Compound	Space group	System	Theory	Remark	Result
InGaAl₂P₄	No. 160	Si_P defect (next to 3 Al and 1 Ga), 1 of 16 replaced	HSE06	doubtful	total spin magnetic moment of the cell 0.000 μB; largest on-site spin moment 0.000 μB
(001)-oriented Au₅Ag₂In₃ surface	No. 15	10.3-Å-thick slab	HISS	-	N(E) within ~0.2 eV of E_F 0.261 states/eV per atom
La2PdCu3As4	P-4m2	neutral Cu-on-La antisite, 30-atom cell, from the pure elements	PBEsol	-	formation energy E_f 4.7 eV
SnGe₆S₃Te₄	No. 8	-	HSE06	-	computed largest spacing between adjacent energy levels near the Fermi level 0.443 eV; computed electronic gap between occupied and empty levels 0.443 eV
CaB2C2	I4/mcm	-	PBEsol	-	formation energy from the elements -0.3 eV/atom
Pb2InGa3O8	R-3m	-	SCAN	doubtful: it includes the strain energy of another functional's geometry	PbIn₂O₄–PbGa₂O₄ mixing energy (Fd3̄m endmembers as reference) -17.98 meV/atom
MgAgSn	I4/mmm	-	BEEF-vdW	-	N(E) within ~0.4 eV of E_F 0.370 states/eV per atom
Pt₂Ni₁₂Ge₇	No. 174	Ga_Ge defect (site 1 of 3), 1 of 14 replaced	PET-OMAD-S (machine-learned potential)	-	substitution energy 0.2 eV
RbKPtTe₂	No. 44	Na_Rb defect, 1 of 8 replaced	HSE06	-	unit cell dimension a 3.998 Å; cell parameter along the b axis 8.059 Å; cell length c 10.54 Å; average of the 17 shortest interatomic distances from the doping site 4.042 Å; relative change in volume per atom -1.246 %
VRu₃	No. 221	-	r2SCAN	-	volume 13 A^3/atom
W2MoS4Te2	Cm	sheet, 1 layer	HSE12s	doubtful	ionization potential (IP) 5.1 eV
(100)-oriented O'3-NaNiO₂ surface	-	7.5-Å-thick slab	PBEsol	-	magnetic moment per atom 0.2 μB/atom
(100)-oriented Ru₂CuO₆ surface	No. 136	4.5-Å-thick slab	HSE06	-	N(E) within ~0.2 eV of E_F 0.499 states/eV per atom
Hf6PtBi	Pm-3	neutral Bi vacancy, 32-atom cell	WC	-	N(E) within ~0.4 eV of E_F 0.976 states/eV per atom
(112̄0)-oriented BaRuPtO₆ surface	No. 149	10.5-Å-thick slab	optB88-vdW	-	electron affinity 5.3 eV
Ca2CdSbBi	Cmc21	(100) surface, 7.0 Å film	r2SCAN	-	computed band gap 0.6 eV